First-principles data

The etch step HBr(g) → Br (on 3 Ru) + H (on 3 Ru) (HBr breaking its H-Br bond) on bare Ru(0001) (1.01 nm² cell) was studied in rev-vdW-DF2//r2SCAN+rVV10 (remark: not checked against measurements), where its energy of the product relative to the separated reactants equals -2.57 eV.
the reaction MoO2(C2H5)Cl* → MoO2(C2H4)Cl* + H* on Mo(110) was studied in r2SCAN+rVV10//rev-vdW-DF2 (remark: this method puts whole depositions too far uphill), where its surface reaction energy ΔE, each adsorbate in its own cell equals -0.77 eV.